Simulation summary

According to HSE06+rVV10 on r2SCAN+rVV10 geometries, one Cu atom on free-standing intact monolayer h-BN under 6% biaxial tension (adsorbed state, 72-atom supercell of the sheet) has a highest filled level relative to the vacuum (on the atom's side) of -4.13 eV and a lowest empty level relative to the vacuum (on the atom's side) of -2.26 eV. According to r²SCAN, vacancy-assisted Ru migration in VN (P-6m2, #187) (on the N sublattice, in a pair with one N vacancy) (remark: not checked against measurements; the host rearranges differently round the pair and the lone vacancy) has a solute-vacancy binding energy (positive if they attract) of 1.54 eV. At the HISS level, P on O's site in bixbyite In2O3 (Ia-3) (net spin 1 μB at charge +4 and 0 μB at charge +3) (remark: it has rearranged away from the named sites; one charge is never the lowest (negative U); this method missed its lab check) shows a transition level above valence band (+4/+3) of 1.93 eV and a transition level below conduction band (+4/+3) of 1.62 eV. At the r²SCAN level, missing O atom near the interface of amorphous SiO2 with amorphous InGaZnO4, atomistic model 2 (0.4 angstroms inside the SiO2 (amorphous) from interface 1) (remark: one site in one model; shallow levels aren't counted; includes a wider rearrangement of the stack) shows a stable charge with the Fermi level at the VBM of amorphous InGaZnO4 of 2 e and a stable charge with the Fermi level at the CBM of amorphous InGaZnO4 of 0.00 e. At the RPBE level, interstitial F at the Σ3 (112)[1-10] symmetric tilt grain boundary in fluorite CoSi2 (one segregated atom for every 1.04 nm² of boundary) (remark: not checked against measurements; the fracture surfaces are metastable) shows a Rice-Wang change in the work of separation per solute atom (negative if embrittling) (solute at its most stable site on either fracture surface) of -2.38 eV. According to r²SCAN, an O atom (of a hydroxyl; neighbours Zn at 2.04 Å (which has 5 O), Zn at 2.05 Å (4 O), Ga at 2.11 Å (5 O); H at 0.974 Å; 0.97 Å from the defect) at interstitial H (charge -1; as a hydroxyl; nearest metals Zn at 2.5 Å, Zn at 2.6 Å, Zn at 2.7 Å, Ga at 2.8 Å and Ga at 2.8 Å) in amorphous 1:3:6 indium-gallium-zinc oxide (remark: not checked against measurements; a learned potential made the glass; metals trap two of the electrons, and in HSE06 such forms are almost never as stable as charge +1; without the cell's charged background, about 0.2 eV higher per unit of positive charge; with the core hole its sign may differ) has an initial-state O 1s binding-energy shift (relative to its element's mean in the defect-free film) of 0.85 eV and an initial-state O 1s binding-energy shift (relative to the same atom without the defect) of 1.05 eV. According to rev-vdW-DF2 on r2SCAN+rVV10 geometries, Pd (single atom) / free-standing pristine 1L GaS (remark: not checked against measurements; a trap on the path costs more to leave) has a barrier to pass through the sheet from where it lands of 0.48 eV. At the rev-vdW-DF2 level, the reaction H2O* + Cl* → HCl* + OH* on Si-terminated NiSi2(111) shows a O-H distance in the transition state (breaking bond) of 1.36 Å, a H-Cl distance in the transition state (forming bond) of 1.46 Å, a magnitude of the transition state's imaginary frequency (rigid slab) of 242 cm-1, a net Bader charge on the adsorbate in the transition state of -0.77 e and a zero-point correction to the forward barrier of -0.12 eV. According to r²SCAN, an O atom (bonded to 4 Zn; 3.41 Å from the defect) at an O vacancy (charge 0; the missing O was bonded to 1 Ga and 3 Zn; nearest metals Zn at 1.5 Å, Ga at 1.7 Å, Zn at 2.0 Å, Zn at 3.1 Å and Zn at 3.2 Å) in amorphous Ga-Zn-O with Ga:Zn = 1:2 (remark: not checked against measurements; a learned potential made the glass; with the core hole its sign may differ) has an initial-state O 1s binding-energy shift (relative to its element's mean in the defect-free film) of -0.21 eV and an initial-state O 1s binding-energy shift (relative to the same atom without the defect) of -0.33 eV. According to r²SCAN, wurtzite AlN with B on 25% of the cation sites, with the dopants filling whole columns along c (stress-free, Al36B12N48 cell) (remark: not checked against measurements) has a lattice constant a of 2.982 Å and a lattice constant c of 4.765 Å. At the optB86b-vdW on r2SCAN geometries level, vacancy-assisted La migration in Ir (Fm-3m, #225) (on the Ir sublattice, in a pair with one Ir vacancy) (remark: not checked against measurements) shows a migration barrier (in all three dimensions) of 2.38 eV and a top of the highest hop in which the guest moves (above the lowest guest-vacancy pair) of 2.38 eV. According to CCSD(T)//ωB97X-D3(BJ), gaseous Ga(OSiH3) (name: (siloxo)gallium) (remark: not checked against measurements; more diffuse functions might bind the anion more; the ion is at best metastable) has an adiabatic electron affinity of -0.03 eV and an anion vertical detachment energy of 0.16 eV. At the a collision-limit estimate on ωB97M-V//PBE0-D3(BJ) level, the gas-phase reaction Hf(OH)2 → Hf(OH) + OH (remark: not checked against measurements; spin-orbit coupling is treated only roughly) shows a log10 of an upper bound on the high-pressure rate constant in s⁻¹ (200 °C) of -43.4, a log10 of an upper bound on the high-pressure rate constant in s⁻¹ (300 °C) of -32.8 and a log10 of an upper bound on the high-pressure rate constant in s⁻¹ (400 °C) of -25.3. According to HSE06 ΔSCF on r2SCAN+rVV10 geometries, a C atom (bonded to H, 2 C and Fe; one of 10 alike) of gaseous bis(cyclopentadienyl)iron (FeCp2) (isolated gas-phase molecule) has a core-level C 1s binding energy (from the vacuum level, calibrated to one measured line) of 290.12 eV and a core-level C 1s binding-energy shift (relative to C bonded to 4 H in gaseous CH4) of -0.72 eV. According to rev-vdW-DF2, HI on Al/Co-terminated CoAl(110) (remark: this method missed its lab check on binding energies) has a harmonic free energy of adsorption at 10 Pa (200 °C) of 0.42 eV, a harmonic free energy of adsorption at 10 Pa (300 °C) of 0.63 eV and a harmonic free energy of adsorption at 10 Pa (400 °C) of 0.85 eV. According to r2SCAN-D4//ωB97M-V, the gas-phase reaction Rh(thd)(CO)2 + H2 → RhH(CO)2 + Hthd (thd: 2,2,6,6-tetramethyl-3,5-heptanedionato) (remark: not checked against measurements; the saddle lies below the separated products; oxidative addition wasn't searched) has an activation enthalpy at 298 K (one step, from separated reactants) of 117.3 kJ/mol. At the B2GP-PLYP-D3(BJ)//ωB97X-D3(BJ) level, dissociative electron capture by gaseous ZnClI to give ZnCl⁻ and atomic iodine (remark: not checked against measurements) shows a thermochemical threshold energy at 0 K of 1.12 eV. At the r²SCAN level, a free-standing 1.1 nm thick (111) film of Rh (Fm-3m, #225) (5-layer slab at 300 K, current in the [10-1] direction, from site projections within atomic spheres) (remark: magnetic here, unlike the bulk, perhaps spuriously; functionals differ widely on its moments) shows a share of the ballistic conductance (layer 1 from the top) of 21.5 %, a share of the ballistic conductance (layer 2 from the top) of 19.8 % and a share of the ballistic conductance (layer 3 from the top) of 17.3 %. According to ωB97M-V//ωB97X-D3(BJ), the Ge⁻ + SH channel in DEA to Ge(SH) in the gas phase (remark: not checked against measurements) has a thermochemical threshold energy at 0 K of 2.15 eV. According to transition-state theory on optB88-vdW//r2SCAN+rVV10, bis(ethylcyclopentadienyl)ruthenium adsorbed on a full inhibitor layer of bis(dimethylamino)dimethylsilane (bound by SiMe2(NMe2)2 + 2 H* → SiC4H13N* + C2H7N; 2.0 per nm²) on amorphous WO3 with 4.1 OH per nm² (a model of tungsten's native oxide) (1.46 nm² cell, gas at 10 Pa) (remark: not checked against measurements; one patch of a glass that a learned potential made; with estimated vibrations) has a log10 of the equilibrium fractional coverage by the intact molecule, ignoring reactions (250 °C) of -5.1. According to r2SCAN with HSE06 band edges, P on Zr's site in HfZrO4 (Cmmm) (in the growth that favours it most, with chemical potentials relative to the elements of 0 eV for P and -4.17 eV for Zr) (remark: the host itself is unstable; the chemical potentials are unsure; not checked against measurements) has a formation energy with Fermi level at valence band top (charge +1) of -0.22 eV, a formation energy with Fermi level at valence band top (charge 0) of 3.49 eV, a formation energy with Fermi level at valence band top (charge -1) of 6.75 eV and a formation energy with Fermi level in mid gap of 2.43 eV. At the r²SCAN level, TiSi2 (Strukturbericht C54), (011) twin boundary, Zn on Ti site (solute coverage of one atom per 1.13 nm², a < b < c setting) (remark: not checked against measurements) shows a segregation energy from a substitutional site in bulk TiSi2 (negative if bound) (most stable site) of -0.64 eV. According to HSE06 (partly with r2SCAN force constants) + T-matrix and Boltzmann transport, a substitutional Sb impurity at the Al site (Sb_Al) in AlN (q = +2, defect density 1×10²⁰ cm⁻³, without phonon-carrier scattering, orientational average) (remark: the same calculation in r2SCAN missed its lab check on dopants that give free carriers; the defect's scattering is probably a little low) has a reduction of the lattice thermal conductivity at 300 K of 63 % and an added thermal resistivity at 300 K of 4.9 m K/kW. At the r2SCAN+rVV10//rev-vdW-DF2 level, the dissociation of adsorbed N2H4 into 2 adsorbed NH2 on Ru(0001) at an acac precoverage of 2.5 nm⁻² (1.59 nm² cell, acac: acetylacetonate) (remark: the same calculation in rev-vdW-DF2 missed its lab check on clean surfaces' barriers; the clean surface's cell may differ in width) shows an energy of the transition state less that on the clean surface, both relative to the gas of -0.11 eV.